Simulation summary

ScB2/GaN(0001) Schottky contact by r²SCAN → specific interfacial energy -0.22 J/m²
monoclinic Hf2Te(001)/rhombohedral Sb2Te3(0001) by r2SCAN+rVV10 → shortest nearest-neighbour distance across the interface 2.90 Å, interface dipole (ID) -0.86 eV
La5Si3 on Si(001), with segregated Be by r2SCAN with HSE06 band edges (remark: this method failed its lab check) → n-type barrier height 0.36 eV, p-type barrier height 0.76 eV
CuAu(101) on a polar orthorhombic hafnia-type ZrO2(100) substrate by r2SCAN+rVV10 (remark: this method failed a lab check: a work of adhesion's change between two substrates) → reversible work per unit area to separate the interface into two free surfaces 0.86 J/m², work of adhesion (capped at twice the metal surface energy) 0.86 J/m², angle of contact 113 °
C2/c Nb2O5(111) on P41212 TeO2(110) by r2SCAN+rVV10 → work per unit area to separate the interface into two free surfaces 0.78 J/m², shortest nearest-neighbour distance across the interface 1.97 Å, interface dipole (ID) 0.83 eV
hexagonal WN(10-12)/orthorhombic BaZnF4(010) Schottky contact by r2SCAN+rVV10 with HSE06 band edges (remark: this method failed a lab check: a barrier's change between two metals on one substrate) → n-type barrier height 0.88 eV, p-type barrier height 6.28 eV
CuTc in contact with SiO2 by r2SCAN with HSE06 band edges (remark: a learned potential made the glass; doubtful) → p-type barrier height 5.002 eV
orthorhombic AlGaN2(010) [wurtzite (10-10)]/tetragonal ZnP2(001) by r2SCAN+rVV10 → work per unit area to separate the interface into two free surfaces 1.72 J/m², shortest nearest-neighbour distance across the interface 1.97 Å, interface dipole (ID) 0.16 eV